| compound | symmetry | system | method | result |
|---|---|---|---|---|
| TiTaVSi6 | P2 | +2% biaxial strain in the (100) plane, other dimensions held | PBEsol | density of states within about 0.2 eV of the Fermi energy 0.318 states/eV per atom; E_strained − E_unstrained 15.25 meV/atom; mean in-plane stress σ∥ (positive = tensile) 8.744 GPa |
| Fe2CoNi | P4/mmm | +1% biaxial strain in the (001) plane | PBEsol | density of states within about 0.2 eV of the Fermi energy 1.155 states/eV per atom; mean carrier speed at the Fermi energy 2.525 10⁵ m/s; near-EF spin polarization -75.04 %; highest spin magnetic moment among all atomic sites 2.673 μ_B; E_strained − E_unstrained 1.029 meV/atom; mean in-plane stress σ∥ (positive = tensile) 1.816 GPa |
| RuNi2Cd | Fm-3m | - | PBE | density of states within about 0.2 eV of the Fermi energy 1.370 states/eV per atom; mean carrier speed at the Fermi energy 1.724 10⁵ m/s; near-EF spin polarization -56.87 %; highest spin magnetic moment among all atomic sites 1.311 μ_B |
| NbCoAl2 | P4/mmm | +2.25% shear strain between [110] and [001] | PBEsol | density of states within about 0.2 eV of the Fermi energy 0.780 states/eV per atom; mean carrier speed at the Fermi energy 3.458 10⁵ m/s; near-EF spin polarization -18.64 %; highest spin magnetic moment among all atomic sites 0.417 μ_B; E_strained − E_unstrained 2.787 meV/atom; shearing stress (τ) 2.807 GPa |